Computed values

We ran CCSD(T)//PBE0-D3(BJ) on the gas-phase reaction GeH3(OEt) → GeH4 + MeCHO (remark: not checked against measurements) and found that its activation enthalpy at 298 K (one step) is 273.5 kJ/mol.
When the gas-phase reaction Ta(NtBu)(NMe2)3 + HF → Ta(NtBu)F(NMe2)2 + HNMe2 is calculated with ωB97M(2)//PBE0-D3(BJ) (remark: not checked against measurements; the reactants first form a complex; the barrier from the reactants' complex may be much higher), the activation enthalpy at 298 K (one step, from separated reactants) is -30.9 kJ/mol.